Task: estimate the LDA on r2SCAN+rVV10 geometries result for an isolated slab with 6 metal-atom layers built from bulk P42/nmc ZrO₂ in the (101) orientation (indexed on a 3.6 × 3.6 × 5.2 Å cell, bare, doped with 1 Si for Zr per 45 Å² cell, dopants in the middle layers) (remark: not checked against measurements).
Answer: solution energy with α-cristobalite consumed and monoclinic ZrO₂ released 0.726 eV per Si and unsigned change in vacuum-level step relative to the undoped film 0.08 eV

Q: What does PBEsol on r2SCAN+rVV10 geometries give for a freestanding (001)-oriented Hf₀.₅Zr₀.₅O₂ thin film 6 cation layers thick, cut from the ferroelectric orthorhombic Pca2_1 phase (polar axis c, Hf and Zr in alternate planes, 1×2 cell, with 2 × (OH⁻ added on the positive face and H⁺ added on the negative face), doped with 1 Si for Hf per 53 Å² cell, dopants in the middle layers) (remark: not checked against measurements; the doped film is only metastable)?
A: The solution energy with α-cristobalite consumed and monoclinic HfO₂ released is 1.233 eV per Si.

Q: What does PBEsol on r2SCAN+rVV10 geometries give for an isolated slab with 6 metal-atom layers built from bulk P42/nmc HfO₂ in the (101) orientation (indexed on a 3.6 × 3.6 × 5.2 Å cell, bare, doped with 1 Si for Hf per 45 Å² cell, dopants in the middle layers) (remark: not checked against measurements)?
A: The solution energy with α-cristobalite consumed and monoclinic HfO₂ released is 0.744 eV per Si and the unsigned change in vacuum-level step relative to the undoped film is 0.10 eV.